First-principles data

rev-vdW-DF2//r²SCAN+rVV10 predicts that a neutral Si atom on Ge's site in bare Ge(001)-(2×1) surface, biaxial strain −3.0% (1.20 nm² surface cell) (remark: r2SCAN+rVV10 missed its lab check) has an E$_{seg}$, 9th → 6th layer (negative if favorable) of -0.01 eV.
rev-vdW-DF2//r²SCAN+rVV10 gives a neutral As atom on Si's site in H-covered Si(001)-2×1 (2.36 nm² surface cell) (remark: r2SCAN+rVV10 missed its lab check) an E$_{seg}$, 9th → 6th layer (negative if favorable) of 0.01 eV and a segregation energy from the ninth atomic layer to the top atomic layer, with that site's H gone to the gas as ½ H2 (negative if favourable) of -0.90 eV.
RPBE//r²SCAN+rVV10 gives a neutral Al atom on Ge's site in clean (001) surface of germanium with 2×1 periodicity (1.28 nm² surface cell) (remark: r2SCAN+rVV10 missed its lab check; may include the trapping of the dopant's carrier) an E$_{seg}$, 9th → 6th layer (negative if favorable) of -0.02 eV.
HSE06-D3(BJ)//r²SCAN+rVV10 gives a neutral As atom on Ge's site in bare Ge(001)-(2×1) surface, biaxial strain −3.0% (1.20 nm² surface cell) (remark: r2SCAN+rVV10 missed its lab check) an E$_{seg}$, 9th → 6th layer (negative if favorable) of -0.19 eV.
r²SCAN+rVV10 gives a neutral C atom on Si's site in H-covered Si(001)-2×1, strained by +3.0% in its plane (2.51 nm² cell) (remark: this method missed its lab check) an E$_{seg}$, 9th → 6th layer (negative if favorable) of -0.03 eV.